Within r2SCAN meta-GGA, a neutral Zn-on-In antisite (2-fold site) in Rh2ZnIn5 in P42/m (32-atom cell) is found to have an average nearest-neighbor outward relaxation at the defect site of -0.058 Å and a maximum atomic displacement in the host lattice of 0.120 Å.

A neutral Ca vacancy in Ca4MgAg3 in P4/mmm (32-atom cell) was studied in r2SCAN meta-GGA, where its average nearest-neighbor outward relaxation at the defect site equals -0.188 Å and its maximum atomic displacement in the host lattice equals 1.757 Å.

Within DFT (PBEsol), a neutral manganese vacancy (site 2 of 2) in ordered MnFeCoGa0.5Al0.5 in P-4m2 (32-atom cell) (remark: doubtful) is found to have an average nearest-neighbor outward relaxation at the defect site of -0.029 Å and a maximum atomic displacement in the host lattice of 0.108 Å.

Within DFT (PBEsol), a neutral titanium vacancy (site 3 of 3) in Zr2Ti3CrN6 in Amm2 (24-atom cell) is found to have an average nearest-neighbor outward relaxation at the defect site of 0.098 Å and a maximum atomic displacement in the host lattice of 0.188 Å.

Within r2SCAN meta-GGA, a neutral indium vacancy in La2Sc2In2O in I4/mmm (35-atom cell) is found to have an average nearest-neighbor outward relaxation at the defect site of 0.020 Å and a maximum atomic displacement in the host lattice of 0.064 Å.

Within r2SCAN meta-GGA, neutral gallium on the indium site in ordered In0.25Ga0.75N in Pmm2 (32-atom cell) is found to have an average nearest-neighbor outward relaxation at the defect site of -0.155 Å and a maximum atomic displacement in the host lattice of 0.163 Å.

Within r2SCAN meta-GGA, neutral indium on the arsenic site (site 2 of 2) in In6N3PAs2 in Cm (36-atom cell) is found to have an average nearest-neighbor outward relaxation at the defect site of 0.115 Å and a maximum atomic displacement in the host lattice of 0.239 Å.

Within r2SCAN meta-GGA, neutral palladium on the magnesium site in MgPd5Ga in P4/mmm (28-atom cell) is found to have an average nearest-neighbor outward relaxation at the defect site of -0.017 Å and a maximum atomic displacement in the host lattice of 0.028 Å.

A neutral S vacancy (next to 4 In) in MgSnIn4S8 in R3m (28-atom cell) was studied in r2SCAN meta-GGA, where its average nearest-neighbor outward relaxation at the defect site equals -0.231 Å and its maximum atomic displacement in the host lattice equals 0.978 Å.

Within r2SCAN meta-GGA, a neutral arsenic vacancy in xenotime-type ScAsO4 (36-atom cell) is found to have an average nearest-neighbor outward relaxation at the defect site of -0.463 Å and a maximum atomic displacement in the host lattice of 1.671 Å.

Within r²SCAN+D3(BJ), a neutral antimony vacancy (3-fold site) in Sb4Se3 in R-3m (28-atom cell) is found to have an average nearest-neighbor outward relaxation at the defect site of -0.243 Å and a maximum atomic displacement in the host lattice of 0.248 Å.

A neutral silver vacancy (14-fold site) in Mg2Sc3Ag3 in C2/m (32-atom cell) was studied in r2SCAN meta-GGA, where its average nearest-neighbor outward relaxation at the defect site equals -0.026 Å and its maximum atomic displacement in the host lattice equals 0.093 Å.

Neutral niobium on the molybdenum site in Nb2MoSi2 in P4/mbm (30-atom cell) was studied in r2SCAN meta-GGA, where its average nearest-neighbor outward relaxation at the defect site equals 0.040 Å and its maximum atomic displacement in the host lattice equals 0.041 Å.

Neutral lead on the iodine site (site 1 of 3) in Pb4AsI5 in P-1 (30-atom cell) was studied in r2SCAN meta-GGA, where its average nearest-neighbor outward relaxation at the defect site equals -0.100 Å and its maximum atomic displacement in the host lattice equals 0.158 Å.

Within r2SCAN meta-GGA, a neutral germanium vacancy (site 8 of 8) in SnGe2 in Pmm2 (24-atom cell) is found to have an average nearest-neighbor outward relaxation at the defect site of -0.383 Å and a maximum atomic displacement in the host lattice of 0.531 Å.

Within r2SCAN meta-GGA, a neutral Ge-on-Si antisite in HfGeSiN4 in I212121 (28-atom cell) is found to have an average nearest-neighbor outward relaxation at the defect site of 0.102 Å and a maximum atomic displacement in the host lattice of 0.110 Å.